Computed values

## Ru–CH2C(CH)CH2 bond cleavage in Ru(CH2C(CH)CH2)(CO)3*, yielding Ru(CO)3* and CH2C(CH)CH2*, on Ru(10-11)
harmonic transition-state theory on optB88-vdW//rev-vdW-DF2 results
remark: the same calculation in rev-vdW-DF2 missed its lab check on barriers; only an estimate, as no saddle converged
decadic logarithm of the forward rate coefficient in s⁻¹ at 200 °C: 7.8
decadic logarithm of the forward rate coefficient in s⁻¹ at 300 °C: 8.7
decadic logarithm of the forward rate coefficient in s⁻¹ at 400 °C: 9.3

## reaction Mo(C6H6)* + O* → Mo(cyclo[CCHCHCHCHCH])* + OH* on Mo(111)
harmonic transition-state theory on optB88-vdW//rev-vdW-DF2 results
remark: the same calculation in rev-vdW-DF2 missed its lab check on barriers
200 °C forward rate constant per site at unit coverages, log10(k/s⁻¹): -0.5
300 °C forward rate constant per site at unit coverages, log10(k/s⁻¹): 1.7
400 °C forward rate constant per site at unit coverages, log10(k/s⁻¹): 3.3
common logarithm of the rate constant of the back reaction in s⁻¹ per site, at 300 °C and unit coverages: 6.3